DFT results

## Heusler LiPd2Ge
PBE results
cell volume per atom: 14.1 A^3/atom

## Rb2MgHfO4 in P2/m
G0W0 with spin-orbit coupling results
calculated band gap: 5.64 eV

## ZnFeOCl3 in Pmm2
r2SCAN+U+rVV10 results
calculated band gap: 2.24 eV

## Li4SrN2 in R-3m
r2SCAN results
cell volume per atom: 11.0 A^3/atom

## Os3C4O4Br8 in P-1
r2SCAN+rVV10 results
cell volume per atom: 22.2 A^3/atom

## Na3LaO2(O2) in P63/mmc
r2SCAN results
crystallographic density Dx: 3.90 g cm⁻³
cohesive energy per atom: 4.30 eV atom⁻¹

## AgCu3SiS4 in P-43m
PBE results
cell volume per atom: 17.8 A^3/atom

## URePN in P4/nmm
r2SCAN results
calculated band gap: 0.00 eV

## Na2AuBi in Cmcm
HSE06 results
calculated min. direct gap: 0.69 eV

## Ca2LuTaO6 in P2_1/c
r2SCAN+rVV10 results
crystallographic density Dx: 6.97 g cm⁻³
decomposition energy ΔEd (compound minus competing phases): -14 meV per atom
cohesive energy per atom: 6.98 eV atom⁻¹

## CsAg3Te2 in C2/m
r2SCAN+rVV10 results
cell volume per atom: 29.4 A^3/atom

## AgBa2GaO4 in P4/mmm
r2SCAN+rVV10 results
cell volume per atom: 16.2 A^3/atom